Computed values

With DFT (PBEsol), we obtain for tetragonal Mo<sub>2</sub>ZrHfN<sub>4</sub> [P4/mmm, No. 123] (on the lattice of HfZrTi2N4) a theoretical band gap of 0.00 eV.
Calculations on tetragonal Zr<sub>2</sub>HfN<sub>3</sub> [I4/mmm, No. 139] with PET-OMAD-S (machine-learned potential) (remark: without LO-TO splitting) yield an ω<sub>max</sub>(Γ) of 520 1/cm.
With WC, we obtain for hcp zinc [P6<sub>3</sub>/mmc, No. 194] a ⟨v<sub>F</sub>⟩ of 14.61 10⁵ m/s.
Calculations on tetragonal tin disulfide [I-42d, No. 122] with AM05 yield a theoretical band gap of 1.92 eV. As measured, SnS2 (P-3m1) has a band gap of 2.1 eV (n-type).